An O atom (neighbours Ga at 1.89 Å (which has 4 O), Zn at 1.95 Å (4 O), In at 2.30 Å (6 O), In at 2.50 Å (5 O); 3.98 Å from the defect) at an O vacancy (charge +2; the missing O was bonded to 3 In and 1 Zn; nearest metals In at 2.1 Å, Zn at 2.2 Å, In at 2.4 Å, In at 2.9 Å and Ga at 3.0 Å) in amorphous InGaZnO4 was studied in HSE06 on r²SCAN geometries (remark: such values missed their lab check; a learned potential made the glass), where its ¹⁷O quadrupole coupling constant (C_Q) equals 4.12 MHz and its electric field gradient asymmetry parameter equals 0.55.
Within LAK on r²SCAN geometries, an O atom (bonded to 3 In and 1 Ga; 3.02 Å from the defect) at an O vacancy (charge 0; the missing O was bonded to 3 In and 1 Ga; nearest metals In at 1.9 Å, In at 2.2 Å, In at 2.5 Å, Ga at 3.1 Å and Ga at 3.5 Å) in amorphous In-Ga mixed oxide with a molar In-to-Ga ratio of 3:1 (remark: such values missed their lab check; a learned potential made the glass; it may ionize in a larger cell; includes a lasting rearrangement of the glass) is found to have a ¹⁷O quadrupole coupling constant (C_Q) of -2.76 MHz.
Within HSE06 on r²SCAN geometries, an O atom (bonded to 1 Ga and 2 Zn; to 1 In, 1 Ga and 2 Zn without the defect; 3.27 Å from the defect) at an O vacancy (charge +2; the missing O was bonded to 1 In, 1 Ga and 2 Zn; nearest metals Zn at 2.4 Å, In at 2.4 Å, Zn at 2.6 Å, Ga at 2.8 Å and Ga at 3.6 Å) in amorphous In-Ga-Zn oxide (In:Ga:Zn = 1:1:2) (remark: such values missed their lab check; a learned potential made the glass; includes a lasting rearrangement of the glass; the sign means little, as η is near 1) is found to have a ¹⁷O quadrupole coupling constant (C_Q) of 4.68 MHz.
Within HSE06 on r²SCAN geometries, an O atom (bonded to 1 In and 3 Zn; 2.88 Å from the defect) at an O vacancy (charge 0; the missing O was bonded to 2 In and 2 Zn; nearest metals In at 1.4 Å, Zn at 1.8 Å, Zn at 2.6 Å, In at 2.6 Å and Zn at 3.1 Å) in amorphous multicomponent oxide with In, Ga and Zn cations in a mole ratio of 5:1:3 (remark: such values missed their lab check; a learned potential made the glass) is found to have a ¹⁷O quadrupole coupling constant (C_Q) of -1.74 MHz.
An O atom (bonded to 2 In and 1 Ga at 1.82 to 2.17 Å) in amorphous multicomponent oxide with In, Ga and Zn cations in a mole ratio of 2:1:1 (melt-quench model no. 7, without defects) was studied in DFT-r2SCAN (remark: such values missed their lab check; a learned potential made the glass), where its ¹⁷O quadrupole coupling constant (C_Q) equals 4.86 MHz and its electric field gradient asymmetry parameter equals 0.77.
An O atom (bonded to 2 Ga and 1 Zn; 3.01 Å from the defect) at an O vacancy holding two H (charge +2; as one H on metal and a hydroxyl; the missing O was bonded to 2 In, 1 Ga and 1 Zn; nearest metals Ga at 1.7 Å, In at 2.2 Å, Zn at 2.6 Å, In at 2.7 Å and Ga at 3.7 Å) in amorphous multicomponent oxide with In, Ga and Zn cations in a mole ratio of 1:3:2 was studied in HSE06 on r²SCAN geometries (remark: such values missed their lab check; a learned potential made the glass; the sign means little, as η is near 1), where its ¹⁷O quadrupole coupling constant (C_Q) equals 5.16 MHz.
Within HSE06 on r²SCAN geometries, an O atom (bonded to 4 In; to 3 In without the defect; 3.78 Å from the defect) at an O vacancy holding two H (charge 0; as two H on metals; the missing O was bonded to 4 In; nearest metals In at 1.8 Å, In at 2.4 Å, In at 2.5 Å, In at 3.1 Å and In at 3.7 Å) in In$_2$O$_3$ in the amorphous phase (remark: such values missed their lab check; a learned potential made the glass) is found to have a ¹⁷O quadrupole coupling constant (C_Q) of -1.81 MHz.
Within LAK on r²SCAN geometries, an O atom (bonded to 2 In and 1 Zn at 1.94 to 2.06 Å) in amorphous In-Ga-Zn oxide (In:Ga:Zn = 10:1:1) (defect-free, quenched sample 1) (remark: such values missed their lab check; a learned potential made the glass) is found to have a ¹⁷O quadrupole coupling constant (C_Q) of 5.42 MHz.
An O atom (bonded to 4 In at 2.12 to 2.57 Å) in amorphous In-Zn oxide (In:Zn = 1:1) (defect-free, quenched sample 2) was studied in HSE06 on r²SCAN geometries (remark: such values missed their lab check; a learned potential made the glass), where its ¹⁷O quadrupole coupling constant (C_Q) equals 2.91 MHz.
An O atom (bonded to 2 In and 2 Ga; 2.64 Å from the defect) at interstitial H (charge -1; as a hydroxyl; nearest metals Zn at 2.3 Å, Ga at 2.5 Å, In at 2.7 Å, In at 2.7 Å and In at 2.7 Å) in amorphous In-Ga-Zn oxide (In:Ga:Zn = 3:2:1) was studied in LAK on r²SCAN geometries (remark: such values missed their lab check; a learned potential made the glass; it may ionize in a larger cell; metals trap two of the electrons, and in HSE06 such forms are almost never as stable as charge +1; includes a lasting rearrangement of the glass; the sign means little, as η is near 1), where its ¹⁷O quadrupole coupling constant (C_Q) equals 2.70 MHz.
An O atom (neighbours Ga at 1.87 Å (which has 5 O), Ga at 1.88 Å (4 O), Ga at 1.94 Å (5 O); 2.79 Å from the defect) at an O vacancy holding one H (charge +1; as H on metal; the missing O was bonded to 3 Ga; nearest metals Ga at 1.8 Å, Ga at 2.0 Å, Ga at 2.3 Å, Ga at 3.1 Å and Ga at 3.2 Å) in Ga$_2$O$_3$ in the amorphous phase was studied in HSE06 on r²SCAN geometries (remark: such values missed their lab check; a learned potential made the glass), where its ¹⁷O quadrupole coupling constant (C_Q) equals 5.93 MHz and its electric field gradient asymmetry parameter equals 0.42.
An O atom (bonded to 2 In and 1 Ga; 2.85 Å from the defect) at an O vacancy holding one H (charge +1; as H on metal; the missing O was bonded to 3 In and 1 Zn; nearest metals In at 1.9 Å, Zn at 2.0 Å, In at 2.5 Å, In at 3.1 Å and Zn at 3.5 Å) in amorphous multicomponent oxide with In, Ga and Zn cations in a mole ratio of 4:2:3 was studied in LAK on r²SCAN geometries (remark: such values missed their lab check; a learned potential made the glass), where its ¹⁷O quadrupole coupling constant (C_Q) equals 3.55 MHz.